First-principles data

Task: estimate the SevenNet-l3i5 (machine-learned potential) result for a (11$\bar{2}$0) slab of hexagonal close-packed lutetium (5.3 Å film).
Answer: surface energy 0.75 J/m2